Calculated properties

Task: estimate the r2SCAN+rVV10 result for the point defect Ir_Rh (14-fold site) in tetragonal Rh3NiAl4 in P4/mmm (site fraction 1/12).
Answer: substitution energy 0.25 eV

Task: estimate the MACE-MPA-0 (machine-learned potential) result for Na substituting for Ti (15-fold site) in Ti5Si3 in P63/mcm (1 in 20).
Answer: substitution energy 2.96 eV

Q: What does r²SCAN give for the point defect Hf_Lu in monoclinic La2YLuO6 in P21/c (site fraction 1/4) (remark: doubtful)?
A: The substitution energy is 1.88 eV.

Task: estimate the MACE-MPA-0 (machine-learned potential) result for the point defect Pd_Au in tetragonal Au2Cu in I4/mmm (site fraction 1/18).
Answer: substitution energy -0.31 eV

Task: estimate the LDA result for the point defect In_Y in hexagonal yttrium disilicide in P6/mmm (site fraction 1/8) (remark: doubtful: it includes the strain energy of another functional's geometry).
Answer: substitution energy 3.67 eV

Q: What does r2SCAN+rVV10 give for the point defect Ta_V in cubic ZrNbV4 in F-43m (site fraction 1/16) (remark: doubtful: it includes the strain energy of another functional's geometry)?
A: The substitution energy is 0.08 eV.

Q: What does rev-vdW-DF2 give for Ni substituting for Rh in RhTe6I3 in R-3c (1 in 4)?
A: The substitution energy is 1.38 eV.

Q: What does PET-OMAD-S (machine-learned potential) give for the point defect C_Si in C40 tungsten disilicide (site fraction 1/18)?
A: The substitution energy is 3.52 eV.